Simulation summary

Sc4P2SbAsO16 in Immm by GGA-PBEsol → Sc2PSbO8–Sc2PAsO8 mixing energy (Cmmm endmembers as reference) 2.821 meV per atom